First-principles data

Cd1 Mn1 Si1 (P4/nmm) by r2SCAN+rVV10 -> formation energy -0.02 eV/atom